{"compound": "wurtzite CoO(0001) with 5.7 bridging OH per nm² (a model of cobalt's native oxide)", "system": "reaction Ru(tmm)(CO)3 → Ru(tmm)(CO)2* + CO (Ru(tmm)(CO)3 = tricarbonyl(trimethylenemethane)ruthenium) at a full inhibitor layer of acetic acid (bound by AcOH + OH* → C2H3O2* + H2O; 5.7 per nm²), less one molecule per cell,, 1.40 nm² cell", "method": "r²SCAN+rVV10", "Bader net atomic charge of the reacting O at the saddle point [e]": -1.25, "Bader net atomic charge of the reacting Ru at the saddle point [e]": 0.86, "Bader net atomic charge of the reacting C at the saddle point [e]": 1.14}
{"compound": "amorphous indium gallium oxide with an atomic In:Ga ratio of 1:5", "system": "O atom (of those within 4 Å) whose 1s level changes most at interstitial H (charge -1)", "method": "LAK ΔSCF on r²SCAN geometries", "remark": "not checked against measurements; a learned potential made the glass; without the cell's charged background, about 0.2 eV higher per unit of positive charge; some sites include a lasting rearrangement of the glass; most sites probably have a lower form", "mean O 1s binding energy of 8 sites minus that of all O atoms in the defect-free film [eV]": -0.50, "O 1s BE shift vs. the defect-free film's O mean (lowest of 8 sites) [eV]": -1.23, "highest O 1s core-level shift among 8 sites, relative to the mean O 1s binding energy of the defect-free film [eV]": -0.08, "O 1s XPS binding-energy shift from the element's average in the defect-free film (mean over the 4 sites 3-fold coordinated by Ga) [eV]": -0.40, "site-averaged oxygen 1s core-electron binding energy shift (ΔCEBE) for the 3 sites bonded to 1 indium and 2 gallium atoms, relative to the oxygen mean in the defect-free film [eV]": -0.66}